{"compound": "(101̄) monoclinic P2 Pd1 surface", "space_group": "#15", "method": "DFT (r2SCAN)", "surface energy [J/m²]": 1.29}
{"compound": "Cu2CdI4", "space_group": "I-42m", "system": "(110) surface", "method": "r²SCAN+rVV10", "surface energy [J/m²]": 0.27}
{"compound": "(0001) hexagonal Cs1 Te3 Zr2 surface", "space_group": "#187", "system": "another cut of the same face", "method": "DFT (r2SCAN)", "surface energy [J/m²]": 0.59}
{"compound": "(011̄2) trigonal Cu1 Te2 Zr1 surface", "space_group": "#156", "method": "r²SCAN+rVV10", "remark": "perhaps lowered by a distortion", "surface energy [J/m²]": 0.29}